crystal	symmetry	theory	La 5d orbital occupancy per atom	La 4f orbital occupancy per atom	DOS-weighted average of E − E<sub>F</sub> over occupied La 4f states [eV]	Bi 6s orbital occupancy per atom	DOS-weighted average of E − E<sub>F</sub> over occupied Bi 6s states [eV]	Bi 6p orbital occupancy per atom
La<sub>6</sub>Bi<sub>3</sub>AsTe<sub>2</sub>	#12	r2SCAN+rVV10	2.0	0.2	-1.91	1.6	-10.74	3.7